Compound; Space group; Case; Method; N(E) within ~0.2 eV of E_F [states/eV per atom]
TaMoN; P4/nmm; ε_biax = -1.5% in the (110) plane; LDA; 0.255